Simulation summary

Within r²SCAN on r²SCAN+rVV10 geometries, a surface Hf atom (bonded to 6 O; 1.7 Å below the adsorbate-free surface's top heavy atom) beside reacted Hf(NMe2)4 (turned into C8H25HfN4 (with H from the slab, on N and O)) on aminated monoclinic HfO2(001) with 3.8 × 10¹⁴ cm⁻² bridging NH2 and 3.8 × 10¹⁴ cm⁻² bridging OH (coverage 0.95 per nm²) (remark: the surface is metastable, as it has a lower form; other products may be lower) is found to have a Bader charge of Hf (ground state) of 2.58 e and a Bader charge of Hf (with the core hole, counting its charge) of 2.72 e.